DFT results

Q: What does HSE06 give for CaH₄O₂BrCl [Cm]?
A: The onset of strong absorption (10 per μm) is 6.886 eV, the reflectance at 589 nm is 5.184 %, the refractive index at 589 nm is 1.590, the extinction coefficient at 589 nm is 0.000, the refractive index at 193 nm is 1.943 and the extinction coefficient at 193 nm is 0.017.